First-principles data

crystal	symmetry	method	energy of mixing from In4CN3 and Zr4CN3 in the Pm-3m structure [meV/atom]
ZrIn3CN3	Pm-3m, No. 221	PET-OMat-S (machine-learned potential)	37.97